DFT results

cubic double perovskite strontium chromium rhenium oxide; PW91 (remark: doubtful: it includes the strain energy of another functional's geometry); formation energy: -2.48 eV/atom
AlGaIn2O6 (space group No. 146); DFT-PBE; formation energy: -1.89 eV/atom